{"compound": "magnesium cadmium selenide (MgCd2Se3)", "space_group": "Cc, no. 9", "method": "r2SCAN+rVV10", "V/N [Å³ per atom]": 27.6}
{"compound": "Sr2AgScO4", "space_group": "P4/mmm", "method": "r²SCAN", "V/N [Å³ per atom]": 16.8}